Calculated properties

formula & case & functional & remark & total energy relative to the ferroelectric orthorhombic phase (Pca21) [meV per formula unit] \\
\hline
antipolar orthorhombic (Pbca) Hf0.5Zr0.5O2 with Sm on 6.25% of the cation sites and compensating vacancies on 1.56% of the O sites & stress-free, one quasi-random Hf15Zr15Sm2O63 cell & DFT-PBEsol & not checked against measurements & -9.1 \\
tetragonal P42/nmc phase of HfO$_2$ in which zirconium replaces 50% of the cations and fills consecutive cation planes normal to the polar phase's a axis one at a time & variable-cell relaxation to zero stress, Hf$_{16}$Zr$_{16}$O$_{64}$ supercell & r²SCAN+rVV10 & this method missed its lab check & 54.2 \\
nonpolar orthorhombic Pbcn polymorph of HfO$_2$ in which Y occupies 6.25% and Sc occupies 6.25% of the metal sites while vacancies on 3.12% of the O sites maintain electroneutrality & unstressed, disorder represented by a single Hf$_{28}$Y$_2$Sc$_2$O$_{62}$ quasirandom cell & DFT (r2SCAN) & not checked against measurements & 61.2 \\
monoclinic (P21/c) Hf0.5Zr0.5O2 with Gd on 3.12% of the cation sites and F on 1.56% of the anion sites & stress-free, one quasi-random Zr16Hf15GdO63F cell & DFT (LDA) & not checked against measurements & -39.9 \\
non-polar orthorhombic (Pbcn) HfO2 with Al on 3.12% of the cation sites and Nb on 3.12% of the cation sites & stress-free, one quasi-random Hf30AlNbO64 cell & DFT-PBEsol & not checked against measurements & 41.1 \\
nitrogen-doped HfO$_2$, monoclinic P21/c polymorph, 6.25% anion-site substitution, 3.12% of O sites vacant as compensation & variable-cell relaxation to zero stress, Hf$_{32}$O$_{58}$N$_4$ supercell & DFT-PBEsol & not checked against measurements & -71.0 \\
gadolinium–cerium co-doped tetragonal ZrO$_2$ (P42/nmc), on 6.25% and 3.12% of cation sites respectively, with 1.56% of O sites vacant as compensation & unstressed, disorder represented by a single Zr$_{29}$Gd$_2$CeO$_{63}$ quasirandom cell & DFT-PBEsol & the same calculation in r2SCAN+rVV10 missed its lab check & -5.8 \\
monoclinic (P21/c) HfO2 with Al on 3.12% of the cation sites, Gd on 3.12% of the cation sites and compensating vacancies on 1.56% of the O sites & stress-free, one quasi-random Hf30AlGdO63 cell & DFT (LDA) & not checked against measurements & -48.7 \\